DFT results

At the DFT-r2SCAN level, cubic LuOF (#216) shows an electronic permittivity by r2SCAN of 3.39. At the DFT-r2SCAN level, cubic Hf$_{4}$Rh$_{7}$Ga$_{6}$ intermetallic (#229) shows a net moment of 0.0 μB/atom.